Simulation summary

Task: estimate the r²SCAN+rVV10 result for the (100) surface plane of FePtCu$_2$ (space group I$\bar{4}$m2, #119) (3.7 Å thick layer).
Answer: workfunction 4.75 eV

Q: What does HSE06 hybrid DFT give for $\mathrm{F_{C}}$ (site 1 of 3) in 6H-SiC (space group P6$_3$mc, #186) (on 1 of 24 sublattice sites) (remark: doubtful)?
A: The net magnetic moment of the simulation cell (spin only) is 0.500 Bohr magnetons and the largest local spin magnetic moment μ$_{spin}$ is 0.007 Bohr magnetons.

Task: estimate the r²SCANh result for $\mathrm{Se_{I}}$ in AgFeI$_4$ (space group I$\bar{4}$, #82) (25% Se doping) (remark: not the ground state; doubtful).
Answer: theoretical maximum bandgap in the neighbourhood of the Fermi energy 0.313 eV and theoretical HOMO-LUMO energy gap ΔE$_{HL}$ 0.000 eV

Q: What does DFT (PBEsol) give for a (10$\bar{1}$0)-oriented slab of Y$_3$PTe$_2$ (around 11 Å in thickness, indices relative to the ordered structure's axes, outermost Te exchanged for Se)?
A: The theoretical band gap is 0.00 eV.

Task: estimate the HSE06 hybrid DFT result for Rh substituting for Pd (next to 6 Cu and 8 Pd) in Pd7Cu4Ga (space group P-3m1) (1 in 21).
Answer: density of states within about 0.4 eV of the Fermi energy 0.360 states/eV per atom

Q: What does DFT (PBEsol) give for the (010) surface of Al2BAs3 (space group Imm2) (22.8 Å film)?
A: The surface energy per unit area is 1.03 J/m².

Task: estimate the PET-OMAD-S (machine-learned potential) result for CaLa$_{13}$Zr$_2$ (space group P4/mmm, #123) (distant dopant pair).
Answer: defect pairing energy (negative when pairing is favourable) 0.108 eV

Task: estimate the DFT-LDA result for WMo4S4Se6 (space group Cm).
Answer: m$_e$* 0.64 m_0

Q: What does HISS give for the (001) surface plane of Ni$_2$PtF$_8$ (space group C2/m, #12) (8.3 Å thick layer) (remark: not the ground state)?
A: The theoretical band gap is 5.38 eV.

Task: estimate the DFT (PBEsol) result for $\mathrm{V_{N}}$[0] (site 2 of 3) in Hf$_5$TiN$_5$ (space group C2/m, #12) (33-atom cell, μ$_i$ = μ$_i$(pure element)).
Answer: defect formation energy 3.45 eV

Task: estimate the r2SCAN meta-GGA result for the (110) surface plane of NpTe (space group Fm$\bar{3}$m, #225) (6.5 Å thick layer) (remark: doubtful: it includes the strain energy of another functional's geometry).
Answer: surface energy per unit area 0.55 J/m²

Task: estimate the DFT (PBEsol) result for a neutral As-on-Sb antisite in B4PAs2Sb (space group Pmm2) (32-atom cell, from the pure elements).
Answer: defect formation energy -1.10 eV

Task: estimate the SCAN+rVV10 result for $\mathrm{Se_{As}}$ (site 2 of 6) in In$_4$Ga$_3$As$_6$Sb (space group Cm, #8) (on 1 of 18 sublattice sites) (remark: doubtful: it includes the strain energy of another functional's geometry).
Answer: substitution energy E$_{sub}$ 0.02 eV

Q: What does TASK give for YAgS$_2$ (space group C2/m, #12)?
A: The theoretical lowest direct band-gap energy E$_{dir}$ is 3.079 eV.

Task: estimate the r²SCAN+rVV10 result for $\mathrm{V_{C}}$[0] in CaCoC$_2$O$_6$ (space group R$\bar{3}$, #148) (supercell size: 40 atoms) (remark: doubtful: the moment doesn't fit the electron count, so bands are partly filled on this k-mesh).
Answer: net magnetic moment of the simulation cell (spin only) 14.24 Bohr magnetons and largest local spin magnetic moment μ$_{spin}$ 2.737 Bohr magnetons

Task: estimate the SevenNet-0 (machine-learned potential) result for $\mathrm{Ir_{Co}}$ in Ta$_2$Co (space group I4/mcm, #140) (on 1 of 8 sublattice sites).
Answer: substitution energy E$_{sub}$ -0.46 eV

Q: What does r²SCAN+rVV10 give for $\mathrm{V_{Mn}}$[0] in CsLiMnTe$_2$ (space group I$\bar{4}$m2, #119) (45-atom cell, μ$_i$ = μ$_i$(pure element)) (remark: not the ground state; doubtful: it includes the strain energy of another functional's geometry)?
A: The defect formation energy is 2.40 eV.

Task: estimate the sX-LDA result for $\mathrm{P_{As}}$[0] in a sheet of AsP$_5$ (supercell size: 30 atoms) (remark: doubtful).
Answer: valence band maximum below the vacuum level 5.52 eV

Q: What does r²SCAN+rVV10 give for β′-MoO$_3$ (space group P2$_1$/c, #14) (remark: doubtful: it includes the strain energy of another functional's geometry)?
A: The ΔE$_f$ is -2.10 eV atom⁻¹.
When MoO3 (Pnma) is measured, the formation enthalpy is -755 kJ/mol (298 K).

Task: estimate the r2SCAN meta-GGA result for $\mathrm{Ba_{i}}$[0] in Ba$_4$Pd$_3$ (space group I$\bar{4}$3d, #220) (supercell size: 28 atoms).
Answer: density of states within about 0.4 eV of the Fermi energy 0.606 states/eV per atom

Q: What does r2SCAN meta-GGA give for $\mathrm{Ti_{Hf}}$ (site 2 of 2) in Hf$_2$Pt$_3$Ni$_3$ (space group P6$_3$/mmc, #194) (on 1 of 12 sublattice sites)?
A: The density of states within about 0.4 eV of the Fermi energy is 0.220 states/eV per atom.

Q: What does r2SCAN meta-GGA give for $\mathrm{Pd_{Al}}$ in V$_3$Al (space group Pm$\bar{3}$n, #223) (on 1 of 8 sublattice sites) (remark: doubtful)?
A: The net magnetic moment of the simulation cell (spin only) is 7.91 Bohr magnetons.

Q: What does vdW-DF give for the (110) surface of ScIrCoIn (space group F-43m) (4.4 Å film)?
A: The theoretical band gap is 0.00 eV.

Task: estimate the r2SCAN meta-GGA result for Ir$_3$Te$_8$ (space group R$\bar{3}$, #148).
Answer: a 9.255 Å and c-axis lattice parameter 11.11 Å